Simulation summary

compound  case  method  remark  result
low-density non-crystalline InGaZnO4 (mass density 5.24 g/cm³)  In atom (bonded to 6 O; 2.55 Å from the defect) at an O vacancy holding two H (charge +2; as one H on metal and a hydroxyl; the missing O was bonded to 1 In, 1 Ga and 1 Zn; nearest metals Ga at 1.6 Å, Zn at 2.0 Å, Zn at 3.0 Å, In at 3.0 Å and In at 3.6 Å)  HSE06 on r²SCAN geometries  such values missed their lab check, which had only other elements; a learned potential made the glass  nuclear quadrupole interaction constant C_Q(¹¹⁵In) -252 MHz
amorphous In-Zn oxide (In:Zn = 1:1)  In atom (bonded to 4 O and 1 H; to 5 O without the defect; 1.84 Å from the defect) at interstitial H (charge -1; as H on metal; nearest metals Zn at 1.7 Å, In at 1.8 Å, In at 3.1 Å, Zn at 3.1 Å and In at 3.3 Å)  LAK on r²SCAN geometries  such values missed their lab check, which had only other elements; a learned potential made the glass; usually not the lowest form at this charge; includes a lasting rearrangement of the glass  nuclear quadrupole interaction constant C_Q(¹¹⁵In) 119 MHz
amorphous In-Ga-Zn oxide (In:Ga:Zn = 3:1:2)  In atom (bonded to 5 O at 2.05 to 2.34 Å), defect-free, quenched sample 6  r2SCAN meta-GGA  such values missed their lab check, which had only other elements; a learned potential made the glass  nuclear quadrupole interaction constant C_Q(¹¹⁵In) -215 MHz; asymmetry η_Q of the quadrupole coupling tensor 0.80
amorphous form of In2O3  In atom (bonded to 5 O at 2.08 to 2.27 Å) (the higher in coupling of 2 such), defect-free, melt-quenched sample 2  r2SCAN meta-GGA  such values missed their lab check, which had only other elements; a learned potential made the glass  nuclear quadrupole interaction constant C_Q(¹¹⁵In) 170 MHz; asymmetry η_Q of the quadrupole coupling tensor 0.49
amorphous In-Ga-Zn oxide (In:Ga:Zn = 2:1:1)  In atom (bonded to 5 O at 2.02 to 2.27 Å), defect-free, quenched sample 4  LAK on r²SCAN geometries  such values missed their lab check, which had only other elements; a learned potential made the glass  nuclear quadrupole interaction constant C_Q(¹¹⁵In) -194 MHz
amorphous oxide with a metal composition of In:Ga:Zn = 5:1:6  In atom (bonded to 6 O; 2.91 Å from the defect) at interstitial H (charge +1; as a hydroxyl; nearest metals Zn at 2.3 Å, Zn at 2.5 Å, In at 2.5 Å, In at 2.7 Å and In at 2.9 Å)  LAK on r²SCAN geometries  such values missed their lab check, which had only other elements; a learned potential made the glass  nuclear quadrupole interaction constant C_Q(¹¹⁵In) 149 MHz
amorphous oxide with a metal composition of In:Ga:Zn = 2:1:2  In atom (bonded to 6 O at 2.11 to 2.35 Å), defect-free, melt-quenched sample 4  LAK on r²SCAN geometries  such values missed their lab check, which had only other elements; a learned potential made the glass; the sign means little, as η is near 1  nuclear quadrupole interaction constant C_Q(¹¹⁵In) 73 MHz
amorphous oxide with a metal composition of In:Ga:Zn = 3:1:1  In atom (bonded to 5 O; 3.97 Å from the defect) at an O vacancy holding one H (charge -1; as H on metal; the missing O was bonded to 3 In and 1 Ga; nearest metals Ga at 1.4 Å, In at 2.0 Å, In at 2.5 Å, In at 3.6 Å and Ga at 3.9 Å)  HSE06 on r²SCAN geometries  such values missed their lab check, which had only other elements; a learned potential made the glass; metals trap two of the electrons, and in HSE06 such forms are almost never as stable as charge +1  nuclear quadrupole interaction constant C_Q(¹¹⁵In) 161 MHz
In-Ga-O in the amorphous phase (In:Ga at. ratio 3:1)  In atom (bonded to 6 O; 3.91 Å from the defect) at interstitial H (charge +1; as a hydroxyl; nearest metals In at 2.7 Å, In at 2.8 Å, In at 2.8 Å, Ga at 3.0 Å and In at 3.2 Å)  LAK on r²SCAN geometries  such values missed their lab check, which had only other elements; a learned potential made the glass; includes a lasting rearrangement of the glass  nuclear quadrupole interaction constant C_Q(¹¹⁵In) -228 MHz
In-Ga-O in the amorphous phase (In:Ga at. ratio 1:1)  In atom (bonded to 5 O and 1 H; to 5 O without the defect; 1.92 Å from the defect) at interstitial H (charge -1; as H on metal; nearest metals Ga at 1.6 Å, In at 1.9 Å, Ga at 2.7 Å, In at 2.9 Å and Ga at 3.0 Å)  r2SCAN meta-GGA  such values missed their lab check, which had only other elements; a learned potential made the glass; usually not the lowest form at this charge  nuclear quadrupole interaction constant C_Q(¹¹⁵In) -272 MHz; asymmetry η_Q of the quadrupole coupling tensor 0.86
amorphous oxide with a metal composition of In:Ga:Zn = 2:3:1  In atom (bonded to 5 O at 2.01 to 2.32 Å), defect-free, melt-quenched sample 1  LAK on r²SCAN geometries  such values missed their lab check, which had only other elements; a learned potential made the glass  nuclear quadrupole interaction constant C_Q(¹¹⁵In) -226 MHz
amorphous oxide with a metal composition of In:Ga:Zn = 3:2:1  In atom (bonded to 6 O; 3.70 Å from the defect) at an O vacancy (charge 0; the missing O was bonded to 2 In, 1 Ga and 1 Zn; nearest metals Zn at 1.7 Å, Ga at 1.7 Å, In at 2.6 Å, In at 3.0 Å and In at 3.7 Å)  HSE06 on r²SCAN geometries  such values missed their lab check, which had only other elements; a learned potential made the glass  nuclear quadrupole interaction constant C_Q(¹¹⁵In) 205 MHz
In-Zn-O in the amorphous phase (In:Zn at. ratio 5:1)  In atom (bonded to 5 O; 3.57 Å from the defect) at interstitial H (charge +1; as a hydroxyl; nearest metals In at 2.4 Å, In at 2.5 Å, In at 2.6 Å, In at 2.8 Å and In at 3.3 Å)  HSE06 on r²SCAN geometries  such values missed their lab check, which had only other elements; a learned potential made the glass  nuclear quadrupole interaction constant C_Q(¹¹⁵In) 274 MHz
amorphous oxide with a metal composition of In:Ga:Zn = 5:1:3  In atom (with a share of the trapped electrons; neighbours O at 2.11, 2.20, 2.20, 2.22 and 2.49 Å; nearest metal In at 2.84 Å; 2.12 Å from the defect) at an O vacancy (charge 0; the missing O was bonded to 3 In and 1 Ga; nearest metals In at 2.0 Å, In at 2.1 Å, In at 2.3 Å, Ga at 2.6 Å and In at 3.5 Å)  LAK on r²SCAN geometries  such values missed their lab check, which had only other elements; a learned potential made the glass; it may ionize in a larger cell; the sign means little, as η is near 1  nuclear quadrupole interaction constant C_Q(¹¹⁵In) -198 MHz; asymmetry η_Q of the quadrupole coupling tensor 0.91
amorphous oxide with a metal composition of In:Ga:Zn = 2:2:1  In atom (bonded to 6 O; to 5 O without the defect; 2.41 Å from the defect) at interstitial H (charge +1; as a hydroxyl; nearest metals In at 2.4 Å, In at 2.6 Å, Ga at 2.7 Å, In at 3.1 Å and In at 3.3 Å)  LAK on r²SCAN geometries  such values missed their lab check, which had only other elements; a learned potential made the glass; includes a lasting rearrangement of the glass  nuclear quadrupole interaction constant C_Q(¹¹⁵In) -121 MHz
In-Zn-O in the amorphous phase (In:Zn at. ratio 2:1)  In atom (bonded to 5 O; 3.60 Å from the defect) at an O vacancy (charge 0; the missing O was bonded to 3 In; nearest metals In at 1.6 Å, In at 2.0 Å, In at 2.3 Å, In at 3.6 Å and In at 3.6 Å)  HSE06 on r²SCAN geometries  such values missed their lab check, which had only other elements; a learned potential made the glass; it may ionize in a larger cell; the sign means little, as η is near 1  nuclear quadrupole interaction constant C_Q(¹¹⁵In) 189 MHz